orthorhombic hafnium dioxide (HfO2) [#29], C-on-O substitution (C_O), charge +2, at a 4-fold site of O, C1 symmetry, local vibrational mode: the highest of 2, mainly a stretch of O-C | HSE06 at r²SCAN's lattice (remark: its lab check passed, but had no case like this) | harm. freq. 913 cm^-1
hydroxylated α-cristobalite SiO2(101) (single silanols, 4.9 OH/nm²), band of the symmetric C-H stretch of CH3 bonded to N (one mode per cell) at the reacting site before the step O-Hf(NEtMe)(OH)2* + H2O → O-Hf(OH)3* + HNEtMe (earlier: Hf(NEtMe)4 binds at O-H and loses NEtMe as HNEtMe, then H2O replaces the grafted group's NEtMe with OH, releasing HNEtMe (twice)), 1.6 nm² cell | r²SCAN+rVV10 (remark: such values missed their lab check in r2SCAN+rVV10) | harm. freq. 2950 cm^-1 | Morse-estimated fundamental ν01 2820 cm^-1 | harmonic freq. (deuterated, H → D) 2118 cm^-1